ordered BaSe0.8Te0.2 (100) surface in Immm, 9.4 Å film by DFT-PBEsol -> CBM depth below vacuum 2.26 eV
As2Ca (010) surface in Pnma, 7.6 Å film by DFT-PBEsol -> CBM depth below vacuum 3.30 eV
Br6Mn2Pb, ultrathin sheet by hybrid DFT (HSE06) -> CBM depth below vacuum 3.14 eV
Mo2S3Te, V substituting for Mo (next to 4 S and 2 Te) in a sheet, 1 in 12 by hybrid DFT (HSE06) (remark: doubtful) -> CBM depth below vacuum 5.82 eV
Al5NP3As in Imm2, (010) surface, 7.5 Å film by hybrid DFT (HSE06) -> CBM depth below vacuum 3.88 eV
ordered Sn0.4Ge0.6Te (010) surface in Cm, 8.5 Å film by DFT-PBEsol -> CBM depth below vacuum 4.08 eV
Li2AcBS4 in I-42m, (100) surface, 9.5 Å film by hybrid DFT (HSE06) -> CBM depth below vacuum 3.73 eV
Cs2RbAsF6 in Fm-3m, (110) surface, 6.6 Å film by DFT-PBEsol -> CBM depth below vacuum 1.11 eV
CKNSe (010) surface in Pbcm, 13.4 Å film by DFT (r2SCAN) -> CBM depth below vacuum 1.65 eV
ordered LaP0.2As0.8 (100) surface in Immm, 4.3 Å film by hybrid DFT (HSE06) -> CBM depth below vacuum 2.27 eV
ReSeTe, ultrathin sheet by SCAN+rVV10 -> CBM depth below vacuum 3.85 eV
As2La3P (001) surface in Immm, 12.9 Å film by hybrid DFT (HSE06) (remark: doubtful: this k-mesh is coarse for a metal) -> CBM depth below vacuum 3.47 eV
potassium bismuth disulfide (10-10) surface in P-3m1, 10.5 Å film by HLE17 -> CBM depth below vacuum 4.07 eV
Mo3Nb2S7Se3 in Cm, ultrathin sheet, 1 layer by optB88-vdW (remark: doubtful) -> CBM depth below vacuum 6.01 eV
Janus SSeSn, ultrathin sheet, 2 layers by HSE06@PBE (remark: doubtful) -> CBM depth below vacuum 5.36 eV
IO2Ta in Cmcm, ultrathin sheet, 1 layer by SCAN -> CBM depth below vacuum 4.79 eV